Computed values

r²SCAN+rVV10 gives SiCl4 adsorbed on bare Co(0001) (coverage 1.19 per nm², intact) (remark: at best metastable, as a reacted form is lower in r2SCAN+rVV10) a shortest nonbonded distance from adsorbate Cl to surface Co of 3.19 Å and a largest change in Si-Cl bond length on adsorption of 0.005 Å.